Calculations on a surface Al atom (bonded to 3 O, and to Cl of the adsorbate; 0.6 Å above the adsorbate-free surface's top heavy atom) beside reacted HCl (split into Cl (on Al) and H (on O)) on bare alpha-Al2O3 (0001) (coverage 0.73 per nm²) with r²SCAN on r²SCAN+rVV10 geometries (remark: other products may be lower) yield an Al Bader charge (ground state) of 2.47 e and an atoms-in-molecules (AIM) charge on Al with the core vacancy present and its charge counted of 2.88 e.